crystal & symmetry & system & functional & shortest Ar-Zr interatomic distance [Å] & shortest Ar-Si interatomic distance [Å] & distance from Ar to the nearest ideal Si lattice site (vacant) [Å] \\
\hline
ZrSi2 & No. 63 & Ar_i, energetically most favorable site, Ar dislodges Si and takes its place, 2 Zr and 7 Si around Ar, host Si moved off regular sites & r2SCAN & 2.46 & 2.66 & 0.69 \\